{"formula": "Sr2SnO4", "sg": "P42/ncm", "case": "+1% uniaxial strain along [001], other dimensions held", "xc": "rigid-ion Morse (force field)", "remark": "doubtful", "energy relative to the unstrained cell [meV/atom]": 0.898, "uniaxial stress, positive in tension [GPa]": 1.891}
{"formula": "InGa2", "sg": "I4/mmm", "case": "+3% biaxial strain in the (001) plane", "xc": "DFT-r2SCAN", "remark": "doubtful: the k-mesh, or the interpolation on it, may be too coarse", "energy relative to the unstrained cell [meV/atom]": 9.863, "mean in-plane stress, positive in tension [GPa]": 2.103}
{"formula": "GaZnScO4", "sg": "R3m, no. 160", "case": "(0001) biaxial strain, ε_∥ = +2.4%, ε_⊥ = 0", "xc": "DFT-r2SCAN", "energy relative to the unstrained cell [meV/atom]": 16.00, "mean in-plane stress, positive in tension [GPa]": 9.154}
{"formula": "CF2OS", "sg": "P21/c, no. 14", "case": "(010) biaxial strain, ε_∥ = -2.25%, ε_⊥ = 0", "xc": "r2SCAN+D3(BJ)", "energy relative to the unstrained cell [meV/atom]": 1.310, "mean in-plane stress, positive in tension [GPa]": -0.669}
{"formula": "BiNb2S6", "sg": "C2/m, no. 12", "case": "-1% (001) biaxial strain", "xc": "PET-MAD-S 1.6 (machine-learned potential)", "energy relative to the unstrained cell [meV/atom]": 2.330, "mean in-plane stress, positive in tension [GPa]": -1.582}
{"formula": "Al5Sb3Se3", "sg": "Pmm2, no. 25", "case": "under uniaxial strain of +1.6% in the [010] direction", "xc": "SevenNet-l3i5 (machine-learned potential)", "energy relative to the unstrained cell [meV/atom]": 1.185, "uniaxial stress, positive in tension [GPa]": 0.799}
{"formula": "C5H5ClIN", "sg": "P21/m, no. 11", "case": "under uniaxial strain of -1.5% in the [001] direction", "xc": "MACE-MPA-0+D3(BJ) (machine-learned potential)", "remark": "doubtful: it relaxed to a cell whose proportions differ from the given one's by over 8%", "energy relative to the unstrained cell [meV/atom]": 0.303, "uniaxial stress, positive in tension [GPa]": -0.446}
{"formula": "tetragonal CaTiO3", "sg": "I4/mcm", "case": "+0.75% shear strain between [100] and [001]", "xc": "rigid-ion Morse (force field)", "energy relative to the unstrained cell [meV/atom]": -2.114, "shear stress [GPa]": 1.181}
{"formula": "LiIn5S4Se4", "sg": "P-42m", "case": "+2% uniaxial strain along [110], other dimensions held", "xc": "DFT-r2SCAN", "energy relative to the unstrained cell [meV/atom]": 2.179, "uniaxial stress, positive in tension [GPa]": 1.400}
{"formula": "cubic PbCsCl3", "case": "+1% (001) biaxial strain", "xc": "DFT-r2SCAN", "energy relative to the unstrained cell [meV/atom]": 1.089, "mean in-plane stress, positive in tension [GPa]": 0.603}
{"formula": "PdS2O5", "sg": "C2/c, no. 15", "case": "+2.4% (010) biaxial strain", "xc": "r2SCAN+rVV10", "energy relative to the unstrained cell [meV/atom]": 0.587, "mean in-plane stress, positive in tension [GPa]": 0.461}
{"formula": "PtTiS2Se2", "sg": "P-3m1, no. 164", "case": "-0.75% (11-20) biaxial strain", "xc": "BEEF-vdW", "energy relative to the unstrained cell [meV/atom]": 0.528, "mean in-plane stress, positive in tension [GPa]": -0.403}
{"formula": "BiLuO4", "sg": "P21/c, no. 14", "case": "uniaxial [001] strain of +1%, laterally clamped", "xc": "PET-MAD-S 1.6 (machine-learned potential)", "energy relative to the unstrained cell [meV/atom]": 0.863, "uniaxial stress, positive in tension [GPa]": 2.053}
{"formula": "Cu2HgSnTe4", "sg": "I-42m", "case": "+2.4% uniaxial strain along [001]", "xc": "PET-OMat-S (machine-learned potential)", "energy relative to the unstrained cell [meV/atom]": 1.548, "uniaxial stress, positive in tension [GPa]": 0.711}
{"formula": "In2Ag3Cu3", "sg": "R-3m, no. 166", "case": "+3% (10-10) biaxial strain", "xc": "PET-OMat-S (machine-learned potential)", "energy relative to the unstrained cell [meV/atom]": 8.923, "mean in-plane stress, positive in tension [GPa]": 2.868}
{"formula": "PtCo2Fe3Mn2", "sg": "C2/m, no. 12", "case": "uniaxial [001] strain of +3.6%, laterally clamped", "xc": "PET-OMat-S (machine-learned potential)", "energy relative to the unstrained cell [meV/atom]": 9.867, "uniaxial stress, positive in tension [GPa]": 6.945}
{"formula": "Ti4CN3", "sg": "Cmmm, no. 65", "case": "under uniaxial strain of +0.8% in the [010] direction", "xc": "PET-OMAD-S (machine-learned potential)", "energy relative to the unstrained cell [meV/atom]": 0.970, "uniaxial stress, positive in tension [GPa]": 4.061}
{"formula": "scheelite NbGdO4", "case": "(001) biaxial strain, ε_∥ = +2.4%, ε_⊥ = 0", "xc": "CHGNet 0.3.0 (machine-learned potential)", "energy relative to the unstrained cell [meV/atom]": 13.52, "mean in-plane stress, positive in tension [GPa]": 6.404}
{"formula": "HgCdSSe", "sg": "Ima2, no. 46", "case": "(001) biaxial strain, ε_∥ = +3%, ε_⊥ = 0", "xc": "PET-OMAD-S (machine-learned potential)", "energy relative to the unstrained cell [meV/atom]": 15.86, "mean in-plane stress, positive in tension [GPa]": 2.983}
{"formula": "87R-SiC", "case": "-1.2% (11-20) biaxial strain", "xc": "DFT-PBEsol", "energy relative to the unstrained cell [meV/atom]": 5.154, "mean in-plane stress, positive in tension [GPa]": -6.747}
{"formula": "Ag7Ge", "sg": "Fm-3m", "case": "+0.5% biaxial strain in the (001) plane", "xc": "PET-OMAD-S (machine-learned potential)", "energy relative to the unstrained cell [meV/atom]": 0.205, "mean in-plane stress, positive in tension [GPa]": 0.399}
{"formula": "Co2LiSbSe4", "sg": "I-42m, no. 121", "case": "-1% (001) biaxial strain", "xc": "PET-OMAD-S (machine-learned potential)", "energy relative to the unstrained cell [meV/atom]": 0.480, "mean in-plane stress, positive in tension [GPa]": -0.353}
{"formula": "cubic Laves phase Al2Er", "case": "+0.8% (001) biaxial strain", "xc": "SevenNet-0 (machine-learned potential)", "energy relative to the unstrained cell [meV/atom]": 0.945, "mean in-plane stress, positive in tension [GPa]": 0.944}
{"formula": "chalcopyrite AgAlSe2", "sg": "I-42d", "case": "+1% biaxial strain in the (001) plane, other dimensions held", "xc": "DFT-PBEsol", "energy relative to the unstrained cell [meV/atom]": 1.929, "mean in-plane stress, positive in tension [GPa]": 1.290}